With PBEsol, we obtain for Cr6AlGe [No. 200] a density of states N(E) averaged over approximately E_F ± 0.2 eV of 0.713 states/eV per atom, a G_VRH of 143.5 GPa, a VRH-averaged elastic modulus E of 358.8 GPa, an elastic stiffness coefficient c11 of 465.6 GPa, an elastic stiffness coefficient c12 of 126.4 GPa and an elastic stiffness coefficient c44 of 128.3 GPa. With vdW-DF3-opt1, we obtain for BeSnSb2 [I-42d] an atomic volume of 27.5 Å3/atom.